Within DFT (r2SCAN), Cs2GeP4O13 (P-1) is found to have a distance to the next valence band of 0.00 eV.
Within DFT (r2SCAN), Sn₂Nb₂O₇ (C2/m) is found to have a distance to the next valence band of 1.36 eV.